| Crystal | Space group | Theory | Result |
|---|---|---|---|
| ordered CoP<sub>0.5</sub>As<sub>0.5</sub> | P-6m2, No. 187 | PET-OMat-S (machine-learned potential) | lowest optical phonon at the zone centre (negative if imaginary) 124.9 cm⁻¹ |
| C<sub>7</sub>Si | P3m1, No. 156 | PET-MAD-S 1.6 (machine-learned potential) | formation energy 0.34 eV per atom |